First-principles data

Formula, Symmetry, Case, Method, Remark, Result
clean (0001) surface of hexagonal La2O3, -, "C atom (in C3H9Si; bonded to 3 H and Si, and to La of the surface) of the adsorbed product of the step SiMe3(NMe2) → SiMe3* + NMe2*, coverage 0.83 per nm²", HSE06 ΔSCF on r2SCAN+rVV10 geometries, "not checked against measurements; the product may have lower forms; a little less sure, as it converged slowly", XPS chemical shift of C 1s with respect to C bonded to 3 H and one Si in gaseous (dimethylamino)trimethylsilane -0.79 eV
monoclinic HfO2(-111) hydroxylated to 2.3 bridged and 2.3 terminal OH groups/nm², -, "surface Hf atom (bonded to 6 O, and to Cl of the adsorbate; 1.8 Å below the adsorbate-free surface's top heavy atom) beside the adsorbed product of the step O-HfCl3* + H2O → O-HfCl2(OH)* + HCl (earlier: HfCl4 binds at O-H and loses Cl as HCl), coverage 0.76 per nm²", r2SCAN ΔSCF on r2SCAN+rVV10 geometries, "its lab check passed, but had no case like this; its calibration, in a metal, may not carry over; the product may have lower forms; less sure for a transition metal in a compound", "Hf 4f7/2 binding energy (referenced to the vacuum level of the adsorbate-free surface, calibrated to one measured line) 21.52 eV"
Ta2N, P-31m, migration of the Ti interstitial, RPBE on r2SCAN geometries, "not checked against measurements; a lower, disordered structure isn't counted; a lower path may be missing", "in-plane migration barrier, (001) plane 0.99 eV; barrier to long-range 3D migration 1.00 eV; solution energy at the highest saddle point, relative to bulk Ti 7.74 eV"
rhombohedral MoS2, -, Ru interstitial defect (Ru_{i}), r2SCAN+rVV10 with HSE06 band edges, a lower state may be missing; a charge may not be stable, ZPL (e⁻ capture at q = +1) 0.83 eV; Franck-Condon shift d_FC for capture of an electron by a center of charge +1 0.08 eV; FWHM at room temperature of the luminescence from electron capture by a centre of charge +1 0.15 eV